Formula & Symmetry & System & Functional & Remark & Result \\
\hline
O loss from MoO$_{2}$Cl$_{2}$* to give MoOCl$_{2}$* and O* on the Si-terminated (112) facet of tetragonal-phase MoSi$_{2}$ already carrying 7.3 H adatoms per nm² & - & surface cell area 1.24 nm² & rev-vdW-DF2 & this method missed its lab check on clean surfaces' barriers; the surface itself rearranges; the layer rearranges into a higher form than its reference, and a lower one may exist; the clean surface was searched harder than the layer & energy of the transition state less that on the clean surface, both relative to the gas 0.34 eV \\
gas-phase dissociative attachment (e + SnH(NH$_{2}$)$_{2}$ → NH$_{2}$⁻ + SnH(NH$_{2}$)) & - & - & r²SCAN-D4//ωB97X-D3(BJ) & not checked against measurements & thermochemical threshold energy at 0 K 1.07 eV \\
a-InGaZnO$_{4}$ obtained at a quenching rate of 3 K ps⁻¹ & - & O atom (bonded to 2 In and 1 Ga; to 2 In, 1 Ga and 1 Zn without the defect; 2.75 Å from the defect) at interstitial H (charge -1; as H on metal; nearest metals Zn at 1.6 Å, Zn at 1.8 Å, Ga at 2.8 Å, Ga at 3.0 Å and In at 3.1 Å) & r2SCAN & not checked against measurements; a learned potential made the glass; usually not the lowest form at this charge; without the cell's charged background, about 0.2 eV higher per unit of positive charge; with the core hole its sign may differ & initial-state O 1s binding-energy shift (relative to its element's mean in the defect-free film) -0.14 eV; initial-state O 1s binding-energy shift (relative to the same atom without the defect) -0.06 eV \\
Ta-decorated Σ13(510)/[001] STGB in bcc-Mo & - & boundary loaded with 1.32 solute atoms per nm² & RPBE & the same calculation in r2SCAN missed its lab check & segregation energy from its most stable site in bulk Mo (negative if bound) (most stable site) -0.35 eV \\
w-AlN with 25% Y on the cation sublattice, ordered as complete columns parallel to c & - & mechanically free, Al$_{36}$Y$_{12}$N$_{48}$ cell, homogeneous polarity inversion along the layered hexagonal pathway & r2SCAN & - & spontaneous polarization (half the charge switched along c) 112.2 μC/cm² \\
NbB$_{2}$ (niobium diboride) & P6/mmm, no. 191 & vacancy-mediated niobium self-diffusion, native-atom diffusion, not impurity diffusion & RPBE on r²SCAN geometries & not checked against measurements; activation energies built on it missed their lab check & migration barrier (within the (001) plane) 5.84 eV; upper bound on the migration barrier (in all three dimensions) 8.08 eV \\
Co substituted for Cu at the (211) twin boundary of θ-phase CuAl$_{2}$ & - & one solute per 0.74 nm² of boundary area & PBEsol & not checked against measurements & Rice-Wang change in the work of separation per solute atom (negative if embrittling) (solute at its most stable site on either fracture surface) 0.04 eV \\
amorphous 2:3:1 indium-gallium-zinc oxide & - & In atom (bonded to 5 O at 2.04 to 2.30 Å), pristine, quenched model 2 & r2SCAN & such values missed their lab check, which had only other elements; a learned potential made the glass & quadrupole coupling C_Q of ¹¹⁵In -249 MHz; field-gradient asymmetry η 0.35 \\
formation of the LaCl$_{2}$⁺/H⁻ ion pair in electron collisions with free LaHCl$_{2}$ molecules & - & - & CCSD(T)//ωB97X-D3(BJ) & not checked against measurements & thermochemical threshold energy at 0 K 8.12 eV \\
amorphous In-Ga-Zn oxide (In:Ga:Zn = 4:1:1) & - & In atom (bonded to 5 O; 3.50 Å from the defect) at an O vacancy holding one H (charge -1; as H on metal; the missing O was bonded to 2 In, 1 Ga and 1 Zn; nearest metals Zn at 1.8 Å, In at 1.8 Å, Zn at 2.5 Å, In at 2.7 Å and In at 3.5 Å) & r2SCAN & such values missed their lab check, which had only other elements; a learned potential made the glass; it may ionize in a larger cell; metals trap two of the electrons, and in HSE06 such forms are almost never as stable as charge +1 & quadrupole coupling C_Q of ¹¹⁵In -239 MHz; field-gradient asymmetry η 0.82 \\
otherwise clean InP(001)-2×4 with mixed dimers & - & reaction H* + H* → H2(g) (recombinative desorption) at the two atoms of one dimer (In-H and P-H), 2.77 nm² cell & r²SCAN+rVV10 & this method missed its lab check on barriers & activation barrier 1.34 eV; reverse barrier (from the adsorbed products) 1.05 eV \\
the reaction CoI* → Co* + I* on Al/Co-terminated CoAl(110) & - & - & r²SCAN+rVV10//rev-vdW-DF2 & the same calculation in rev-vdW-DF2 missed its lab check; the energy of spin polarization is rev-vdW-DF2's; the program warned about an electronic state; may be too high, as its change with spin is borrowed; no saddle, as the path falls straight to the products; the slab's lower magnetic state isn't used & energy of the proposed path's top above the adsorbed reactant 0.13 eV \\